Computed values

Task: estimate the HLE17 result for a 2D sheet of 2H-VSe₂ (1L).
Answer: CBM depth below vacuum 7.0 eV

Q: What does r²SCAN give for an In₃GaPAs₃(010) slab in #8 (4.2-Å-thick slab)?
A: The CBM depth below vacuum is 3.5 eV.

Task: estimate the SOGGA result for an ordered Cs₀.₄Li₀.₆Br(010) slab in #12 (4.3-Å-thick slab).
Answer: CBM depth below vacuum 1.8 eV

Task: estimate the MS0 result for an Ag₃AsS₄(100) slab in #31 (15.5-Å-thick slab).
Answer: CBM depth below vacuum 4.4 eV

Q: What does optB88-vdW give for an AuGaS₂(112̄0) slab in #166 (7.2-Å-thick slab)?
A: The CBM depth below vacuum is 4.4 eV.

Task: estimate the r²SCAN-L result for a 2D sheet of Hf₂SnSe₆.
Answer: CBM depth below vacuum 5.5 eV

Task: estimate the PBEsol+D3(BJ) result for a CsSrBr₃(112̄0) slab in #161 (16.7-Å-thick slab).
Answer: CBM depth below vacuum 2.1 eV

Task: estimate the TASK result for a 2D sheet of U₂O₄BrCl.
Answer: CBM depth below vacuum 5.8 eV

Q: What does GGA-PBEsol give for the (11-20) surface of KNCO in R3m (6.2 Å film)?
A: The CBM depth below vacuum is 1.3 eV.

Task: estimate the GGA-PBEsol result for the (11-20) surface of RbCaCl3 in R3c (15.1 Å film).
Answer: CBM depth below vacuum 2.2 eV

Q: What does N12-SX give for an YAlCO(112̄0) slab in #186 (8.6-Å-thick slab)?
A: The CBM depth below vacuum is 1.5 eV.

Q: What does HSE give for the (100) surface of MgAl2GeN4 in I-42m (9.0 Å film)?
A: The CBM depth below vacuum is 5.8 eV.